Au4TeSe (P4mm) | LDA | electronic density of states near the Fermi level (within about 0.4 eV): 0.093 states/eV per atom
SrMgZn2Ge2 (C2/m) | BEEF-vdW | electronic density of states near the Fermi level (within about 0.4 eV): 0.178 states/eV per atom
HfTi2Pt9 (P-3m1) | vdW-DF-cx | electronic density of states near the Fermi level (within about 0.4 eV): 0.629 states/eV per atom
PtAu2 (P-3m1) | LDA | electronic density of states near the Fermi level (within about 0.4 eV): 0.445 states/eV per atom
vanadium (Pm-3n) | HSE06 | electronic density of states near the Fermi level (within about 0.4 eV): 0.778 states/eV per atom | highest Γ-point phonon frequency of the simulation cell: 364.1 cm⁻¹
TiV5 (P2/m) | r2SCAN | electronic density of states near the Fermi level (within about 0.4 eV): 1.580 states/eV per atom
AlCd (P-6m2), 1 + 1 superlattice | PBEsol | electronic density of states near the Fermi level (within about 0.4 eV): 0.410 states/eV per atom
HfFeS2 (P-31m) | PBEsol (remark: not the ground state) | electronic density of states near the Fermi level (within about 0.4 eV): 0.707 states/eV per atom | spin polarization P close to the Fermi level: -38.37 % | highest Γ-point phonon frequency of the simulation cell: 400.1 cm⁻¹ | largest atomic spin magnetic moment: 2.691 μ_B
HfTiSn2S4Se4 (P1) | rVV10 (remark: doubtful: it relaxed to a cell whose proportions differ from the given one's by over 8%) | electronic density of states near the Fermi level (within about 0.4 eV): 0.272 states/eV per atom | Hill-averaged shear modulus G_H: 15.42 GPa | E_Hill: 39.72 GPa | highest Γ-point phonon frequency of the simulation cell: 320.1 cm⁻¹ | TiSnS2Se2–HfSnS2Se2 mixing energy (Cm endmembers as reference): 2.056 meV per atom | isotropic Poisson ratio (VRH): 0.288
Ca2Co4B4ON (Cmmm) | WC | electronic density of states near the Fermi level (within about 0.4 eV): 0.525 states/eV per atom
Pt3Pd6TlCd2 (C2/m) | PBEsol | electronic density of states near the Fermi level (within about 0.4 eV): 0.838 states/eV per atom | Hill-averaged shear modulus G_H: 40.99 GPa | E_Hill: 114.5 GPa | highest Γ-point phonon frequency of the simulation cell: 200.0 cm⁻¹ | isotropic Poisson ratio (VRH): 0.396 | polycrystalline longitudinal elastic wave velocity v_l: 4.056 km/s
Zn3Y6Al2In (Immm) | rev-vdW-DF2 | electronic density of states near the Fermi level (within about 0.4 eV): 0.649 states/eV per atom
A15 W3Si (Pm-3n) | PBEsol+SOC | electronic density of states near the Fermi level (within about 0.4 eV): 0.427 states/eV per atom
Na2Pd3 (C2/m) | r2SCAN | electronic density of states near the Fermi level (within about 0.4 eV): 0.560 states/eV per atom
HfTi2V6Mn3 (Immm) | HSE06 | electronic density of states near the Fermi level (within about 0.4 eV): 0.667 states/eV per atom
HfV2Rh9 (P-3m1) | r²SCAN+SOC | electronic density of states near the Fermi level (within about 0.4 eV): 0.676 states/eV per atom | VRh3–HfRh3 mixing energy (Pm-3m endmembers as reference): 8.172 meV per atom